DFT results

| formula | symmetry | system | method | QTAIM atomic charge of O in the ground state [e] | change in O Bader charge relative to the perfect crystal [e] |
|---|---|---|---|---|---|
| alpha-quartz SiO2 | P3221 | Zr on Si's site, charge 0, atom: O with 1 Si at 1.61 Å and 1 Zr at 1.94 Å, 1.9 Å from the defect | r²SCAN | -1.45 | 0.17 |